Formula, Space group, System, Theory, Density of states within about 0.4 eV of the Fermi energy [states/eV per atom]
Nb4WC2N3, "P-6m2, No. 187", "molybdenum at the tungsten position, on 1 of 4 sublattice sites", HSE06, 0.265
Y4AgIn, P4/mmm, "Pt substituting for Ag, 1 in 4", r²SCAN, 1.117
Nb4BSi, "P4/mcc, No. 124", -, MGGAC, 0.451
Ti2Nb2C3N, "R-3m, No. 166", "manganese at the titanium position, on 1 of 8 sublattice sites", r²SCAN, 0.325